At the BEEF-vdW level, Cu$_{3}$Pt$_{2}$Ag$_{4}$ in Fmm2 (remark: doubtful: it includes the strain energy of another functional's geometry) shows an E$_{mix}$ (ref. Pt$_{5}$Ag$_{4}$ and Cu$_{5}$Ag$_{4}$, both I4/mmm) of -43.61 meV atom⁻¹.